First-principles data

When FeK3O4 (space group Fmm2, no. 42) is calculated with r²SCAN, the mass that the first step gives off as O2 is 4.5 %.

We ran r²SCAN on CaO2 (space group I4/mmm, no. 139) and found that its mass that the first step gives off as O2 is 22.2 %.

We ran r²SCAN on Rb5TlO4 (space group Cmc21) and found that its mass that the first step gives off as O2 is 2.3 %.

We ran r²SCAN on RbKO2 (space group Pmmn) and found that its mass that the first step gives off as O2 is 5.1 %.

We ran r²SCAN on TlCsO2 (space group R-3m, no. 166) and found that its mass that the first step gives off as O2 is 4.3 %.

When trirutile-type MgBi2O6 is calculated with r²SCAN, the mass that the first step gives off as O2 is 3.0 %.

When Ruddlesden-Popper CoSr2O4 is calculated with r2SCAN+U, the mass that the first step gives off as O2 is 1.9 %.

We ran r²SCAN on K3V(O2)4 (space group I-42m) and found that its mass that the first step gives off as O2 is 13.5 %.

When Tl2Ra2O5 (space group Ima2) is calculated with r²SCAN, the mass that the first step gives off as O2 is 1.1 %.

We ran r2SCAN+rVV10 on InTlO2Cl2 (space group Pmm2, no. 25) (species: O2, start: crystal) and found that its mass that the first step gives off as O2 is 1.9 %.

We ran r²SCAN on VO2 (space group P2_1/c, no. 14) (species: O2, start: crystal) and found that its mass that the first step gives off as O2 is 2.9 %.

When Co5(PO4)3 (space group C2) is calculated with a search for the first decomposition (r2SCAN), in part estimated by learned potentials, the mass that the first step gives off as O2 is 11.0 %.

When TlLiO2 (space group I-42d, no. 122) is calculated with a search for the first decomposition (r2SCAN), in part estimated by learned potentials, the mass that the first step gives off as O2 is 3.9 %.

We ran r2SCAN+U on Mn2Ba3O8 (space group R-3m, no. 166) and found that its mass that the first step gives off as O2 is 1.6 %.

When PbLi3KO4 (space group I4/m, no. 87) is calculated with r²SCAN, the mass that the first step gives off as O2 is 2.2 %.